With HSE06, we obtain for Ru substituting for Al in CuAu-I Ga0.5Al0.5As (ordered alloy) a distance from the Ru atom to its nearest neighbour, As (charge -2) of 2.43 Å and a displacement of the Ru atom from the lattice site (charge -2) of 0.01 Å.